AM05 run on tetragonal Ru4CuAl5 (space group P4/mmm) finished: density of states within about 0.2 eV of the Fermi level = 0.611 states/eV per atom
RS-DDH run on monoclinic Cs2InSb (space group P2_1/m), under uniaxial strain of +1% in the [010] direction finished: calculated smallest direct gap = 0.962 eV